Simulation summary

1. reaction Ru(CH3)Cp(CO)2* → Ru(CH3)(CO)2* + (Cp)* on Ru(0001) precovered with 10.1 O per nm², 1.59 nm² surface supercell: rev-vdW-DF2 (remark: this method missed its lab check on clean surfaces' barriers; DFT didn't follow the whole path; the clean surface's value is doubtful; it binds differently on the clean surface) ETS(covered) − ETS(clean), both relative to the gas phase 3.08 eV
2. the reaction Ir(CH2CHCH2)(CO)3* → Ir(CH2CHCH)(CO)3* + H* on Ir(211) precovered with 7.7 CO per nm², 1.82 nm² cell: r2SCAN+rVV10//rev-vdW-DF2 (remark: the same calculation in rev-vdW-DF2 missed its lab check on clean surfaces' barriers; only an estimate, as no saddle converged; it binds differently on the clean surface) ETS(covered) − ETS(clean), both relative to the gas phase 1.51 eV
3. step Mo(C6H6)(CO)3* → Mo(cyclo[CCHCHCHCHCH])(CO)3* + H* on Mo(110) at a NH precoverage of 9.1 × 10¹⁴ cm⁻², 1.75 nm² surface supercell: rev-vdW-DF2 (remark: this method missed its lab check on clean surfaces' barriers; the barrier may be too high, as the path starts above the reactants' lowest state; counts from the reactant's rearranged layer; the top may be too high, as its layer is in a higher form than the reactant's; it binds differently on the clean surface) ETS(covered) − ETS(clean), both relative to the gas phase 1.90 eV
4. dissociation of adsorbed H2O to adsorbed OH and H on Rh(211) with 1.7 preadsorbed acetylacetonate ligands per nm², 1.78 nm² cell, acac: acetylacetonate: r2SCAN+rVV10//rev-vdW-DF2 (remark: the same calculation in rev-vdW-DF2 missed its lab check on clean surfaces' barriers; the slab's lower magnetic state isn't used; the clean surface's cell may differ in width) ETS(covered) − ETS(clean), both relative to the gas phase 0.08 eV
5. reaction Al(N(CH3)2)3* → Al(N(CH3)2)2* + N(CH3)2* on Al-terminated RuAl(100) precovered with 3.1 N(CH3)2 per nm², 1.61 nm² surface supercell: RPBE//rev-vdW-DF2 (remark: the layer rearranges into a higher form than its reference, and a lower one may exist; the search may have missed a lower arrangement of the layer) ETS(covered) − ETS(clean), both relative to the gas phase 2.10 eV